Calculated properties

Formula  Space group  Case  Functional  Remark  Energy of substitution [eV]
cubic ZrTiMoCu  #216  Cr$_{Ti}$, 1 out of 8  HSE06 hybrid DFT  doubtful: it includes the strain energy of another functional's geometry  1.16